Task: estimate the HSE06-D3(BJ)//r²SCAN+rVV10 with a ωB97M-V cluster correction result for the reaction N-GaMe2* + NH3 + NH3 → N-GaMe(NH2)* + CH4 + NH3 (co-reactant's ligand exchange; following N-H* + GaMe3 → N-GaMe2* + CH4; the grafted Ga is bonded to one N and one NH2 of the surface) on β-Si3N4(0001) with 6.0 NH2 and 6.0 NH per nm² (1.50 nm² cell) (remark: not checked against measurements; other bonds change too).
Answer: reaction energy (from the separated reactants to the separated products) -0.46 eV and desorption energy of both gaseous products 0.32 eV

Task: estimate the DFT-r2SCAN result for Cr at the coincidence interface of Mo(110) with β-Si3N4(0001) (substituting for Mo 1.2 Å from the interface plane, one solute atom per 1.05 nm², matched at 15:2 surface cells, rotated by 19.5°, Si3N4 strained by 3.6% and 1.5%) (remark: not checked against measurements; an idealized interface, with no sites tried inside the Si3N4).
Answer: segregation energy from a substitutional site in bulk Mo (negative if bound) -0.59 eV

Q: What does a mean-field microkinetic model on RPBE//rev-vdW-DF2 (worse than guessing on published processes) give for TaCl5/SiH3N(CH3)2 thermal ALD of TaSi2 (TaCl5 dosed first) on Si-terminated TaSi2(10-12) (doses: 10 Pa for 2 s then 100 Pa for 10 s, with 5 s purges) (remark: this model missed its lab check; some by-products' volatility is assumed; saturation is unsure, as dense layers rebuild the surface; no growth of TaSi2, with solid Si3N4 favoured; that may be false, as this functional puts deposition too far uphill)?
A: The net Si growth per cycle (100 °C) is 0.00 atoms/nm² and the net Ta growth per cycle (100 °C) is 0.00 atoms/nm².

Task: estimate the rev-vdW-DF2 result for Ni(Me-amd)2 adsorbed on Ni/Si-terminated NiSi(111) precovered with 2.6 H per nm² (1.54 nm² cell, Me-amd: N,N'-dimethylacetamidinate) (remark: this method missed its lab check on clean surfaces).
Answer: adsorption energy (negative if bound) -4.50 eV and change in adsorption energy from the clean surface (positive if weaker) 0.37 eV

Q: What does r²SCAN+rVV10 give for antipolar orthorhombic (Pbca) HfO2 with Al on 6.25% of the cation sites, Gd on 6.25% of the cation sites and compensating vacancies on 3.12% of the O sites (stress-free, one quasi-random Hf28Al2Gd2O62 cell)?
A: The effective coordination number of Al is 5.4, the mean bond length of Al is 1.930 Å, the effective coordination number of Hf is 6.6, the mean bond length of Hf is 2.122 Å, the effective coordination number of Gd is 6.3 and the mean bond length of Gd is 2.300 Å.

Q: What does LAK on r²SCAN geometries give for an O atom (bonded to 3 Ga; 3.16 Å from the defect) at an O vacancy holding one H (charge -1; as H on metal; the missing O was bonded to 3 Ga; nearest metals Ga at 1.8 Å, Ga at 1.8 Å, Ga at 2.6 Å, Ga at 3.4 Å and Ga at 3.5 Å) in amorphous In-Ga oxide (In:Ga = 1:5) (remark: such values missed their lab check; a learned potential made the glass; metals trap two of the electrons, and in HSE06 such forms are almost never as stable as charge +1; includes a lasting rearrangement of the glass)?
A: The quadrupole coupling C_Q of ¹⁷O is 4.86 MHz.

Q: What does r²SCAN+rVV10//rev-vdW-DF2 give for cyclic CH2CH2CH2CHCH adsorbed on the Ir(100) surface (remark: the same calculation in rev-vdW-DF2 missed its lab check on binding energies)?
A: The harmonic free energy of adsorption at 10 Pa (200 °C) is -0.86 eV, the harmonic free energy of adsorption at 10 Pa (300 °C) is -0.58 eV and the harmonic free energy of adsorption at 10 Pa (400 °C) is -0.30 eV.

Q: What does r²SCAN-D4/SMD//B3LYP-D4 with no outer waters give for the aqueous conversion of [Pb(C6H6O7)(H2O)5] (distorted pentagonal pyramidal, singlet, ligand bound by 1 carboxyl O, protonated at alcohol O and carboxyl O) to [Pb(C6H6O7)(H2O)3] (square pyramidal, singlet, ligand bound by 1 alcohol OH and 1 carboxyl O, protonated at carboxyl O and coordinated alcohol O) (balanced by liquid water; ligand, in any protonation state: citrate) (remark: not checked against measurements)?
A: The standard Gibbs energy change at 25 °C is -1.1 kJ/mol.

Q: What does RPBE ΔSCF on r²SCAN+rVV10 geometries give for a surface O atom (bonded to Ru, and to Ti of the adsorbate; 0.8 Å above the adsorbate-free surface's top heavy atom) beside reacted TiBr4 (split into Br3Ti (on O and Ru) and Br (on Ru)) on Ru(0001)-(2×2) with 0.25 ML of O in hcp sites (adsorbed at a surface density of 0.99 × 10¹⁴ per cm²) (remark: its lab check passed, but had no case like this; other products may be lower)?
A: The core-level O 1s binding energy (from the Fermi level, calibrated to one measured line) is 529.74 eV.

Task: estimate the r²SCAN ΔSCF on r²SCAN+rVV10 geometries result for a surface O atom (bonded to 2 Hf, and to C of the adsorbate; 0.1 Å above the adsorbate-free surface's top heavy atom) beside intact adsorbed W(CO)6 on bare monoclinic HfO2(-111) (coverage 0.76 per nm²) (remark: its lab check passed, but had no case like this).
Answer: core-level O 1s binding energy (from the vacuum level of the adsorbate-free surface, calibrated to one measured line) 536.74 eV, core-level O 1s binding-energy shift (relative to the substrate's own line) 1.26 eV, initial-state part of the O 1s shift (relative to the substrate's own line) 0.76 eV and final-state (screening) part of the O 1s shift (relative to the substrate's own line) 0.50 eV

Task: estimate the CCSD(T)//ωB97X-D3(BJ) result for the gas-phase dissociative ionization e⁻ + ZnEt(iPr) → ZnEt + iPr⁺ + 2 e⁻ (remark: not checked against measurements).
Answer: thermochemical threshold energy at 0 K 10.17 eV

Task: estimate the DFT-r2SCAN result for a pair made of substitutional B on the Ga site and substitutional Mn on the Ga site in hexagonal GaN (lowest-energy configuration for each charge state) (remark: not checked against measurements).
Answer: lowest principal value of the elastic dipole (positive if it expands the crystal) (charge +1, Fermi level at the valence band top) -21.1 eV, middle principal value of the elastic dipole (positive if it expands the crystal) (charge +1, Fermi level at the valence band top) -17.6 eV and highest principal value of the elastic dipole (positive if it expands the crystal) (charge +1, Fermi level at the valence band top) -10.6 eV

Task: estimate the HISS result for V_O near the interfaces of SiO2 on polar-terminated Al0.25Ga0.75N (2.7 Å deep in a-SiO2 on N-face Al0.25Ga0.75N (000-1), interface 2, 2 Si neighbours) (remark: one site in one model; one charge is only metastable; includes a wider rearrangement of the stack; not converged with the cell's size; the same calculation in HSE06 missed its lab check).
Answer: transition level above valence band of Al0.25Ga0.75N (+2/+1) 4.75 eV

Task: estimate the DFT-r2SCAN result for Mg at the Σ11 (332)[1-10] symmetric tilt grain boundary in fcc Cu (substituting on the most open Cu site, one solute atom per 1.20 nm²) (remark: this method missed its lab check).
Answer: segregation energy from a substitutional site in bulk Cu (negative if bound) -0.48 eV

Q: What does optB88-vdW//rev-vdW-DF2 give for the reaction Sc(N(CH3)2)3* → Sc(N(CH3)2)2* + N(CH3)2* on Al/Sc-terminated Al3Sc(111) precovered with 6.9 CH3 per nm² (A = 2.03 nm²) (remark: the same calculation in rev-vdW-DF2 missed its lab check on clean surfaces' barriers; getting through the layer probably has a higher barrier)?
A: The activation barrier from the adsorbed reactant is 0.94 eV and the energy of the transition state relative to the gas-phase reactant is -0.55 eV.

Q: What does r²SCAN ΔSCF on r²SCAN+rVV10 geometries give for an O atom (bonded to O and Si of the surface) of adsorbed atomic O on α-cristobalite SiO2(101) surface carrying 4.9 Si-H per nm² (adsorbed at a surface density of 0.61 × 10¹⁴ per cm²) (remark: its lab check passed, but had no case like this; at best metastable, as a reacted form is lower; a bond of the surface opens)?
A: The initial-state part of the O 1s shift (relative to the substrate's own line) is 1.50 eV.

Q: What does DFT-r2SCAN give for an ordered substitutional alloy with Ga occupying 1/16 of the Mo sites in Mo (No. 229) (Mo15Ga (Pm-3m), neutral cell, [100] uniaxial tension with lateral and shear stresses relaxed)?
A: The volume change (at 15% tensile strain) is 4.8 % and the volume change (at 17.5% tensile strain) is 4.5 %.

Task: estimate the DFT-HSE06 result for substitutional Gd on the Ga site in beta-Ga2O3 (Ga_oct site, q = 0).
Answer: on-site force constant of Gd (softest direction) 14.5 eV/Å², on-site force constant of Gd (intermediate direction) 19.9 eV/Å² and on-site force constant of Gd (stiffest direction) 24.3 eV/Å²

Q: What does DFT-r2SCAN give for MgZnO2 (Pmc2₁) with 12.5% Sb substitution for Mg (2.6×10²¹ cm⁻³) (ordered alloy, periodic neutral dopants, undoped r2SCAN lattice, site symmetry m, no SOC) (remark: not checked against measurements; the host is distorted throughout the cell; another form is close in energy, and other methods may prefer it)?
A: The shift on doping of the lowest level into which the valence band edge splits (minority spin) is -0.237 eV, the spectral weight of the lowest level into which the valence band edge splits (minority spin) is 15 %, the shift on doping of the second-lowest level into which the valence band edge splits (minority spin) is 0.024 eV and the spectral weight of the second-lowest level into which the valence band edge splits (minority spin) is 63 %.

Q: What does r²SCAN+rVV10 give for zinc blende AlN with Hf on 2.08% of the cation sites and C on 2.08% of the anion sites (stress-free, one quasi-random Al47HfCN47 cell) (remark: the same calculation in HSE06 missed its lab check)?
A: The calculated band gap (counting any defect levels) is 3.1 eV.

Task: estimate the r²SCAN on HSE06 geometries result for a pair made of substitutional C on the O site and substitutional Ti on the Hf site in ordered Hf0.5Zr0.5O2 (No. 7) (polar orthorhombic phase, Hf and Zr in alternate (001) planes, charge +1, spin 1/2, on the O site with 2 Hf and 1 Zr at a mean 2.11 Å, about C1 symmetry, nucleus: Zr with 6 O at 2.03 to 2.28 Å and 1 C at 2.59 Å, 2.59 Å from the atom with the most spin) (remark: not checked against measurements; this charge is never the stable one).
Answer: quadrupole coupling eQVzz/h of ⁹¹Zr -52.3 MHz

Q: What does LC-ωPBE-D3(BJ)/SMD//B3LYP-D4 with no outer waters and a literature proton hydration energy give for the formation of the [Cr(C2H5O7P2)(OH)(H2O)3]⁻ anion by H⁺ release from aqueous [Cr(C2H5O7P2)(H2O)4] (ligand, in any protonation state: 1-hydroxyethane-1,1-diphosphonate) (remark: the same calculation in ωB97M-V/SMD missed its lab check; the method's mean absolute error on like measurements is 4.1 log units)?
A: The pKa at 25 °C is 4.6.

Q: What does rev-vdW-DF2 give for CH2CCHNCH(ads) → CH2CCHN(ads) + CH(ads) on Al/Cu-terminated θ CuAl2(101) (remark: the surface itself rearranges)?
A: The C-N distance in the transition state (breaking bond) is 2.10 Å, the magnitude of the transition state's imaginary frequency (rigid slab) is 142 cm-1, the net Bader charge on the adsorbate in the transition state is -3.35 e and the zero-point correction to the forward barrier is -0.12 eV.

Task: estimate the r²SCAN on r²SCAN+rVV10 geometries result for a surface Ta atom (bonded to H and 10 Ta, and to 2 Si of the adsorbate; 0.1 Å above the adsorbate-free surface's top heavy atom) beside reacted Si2H6 (split into H2Si2 (on Ta) and 4 × H (on Ta)) on clean Ta(110) (adsorbed at a surface density of 0.81 × 10¹⁴ per cm²) (remark: other products may be lower).
Answer: Bader charge of Ta (ground state) 0.39 e and Bader charge of Ta (with the core hole, counting its charge) -0.40 e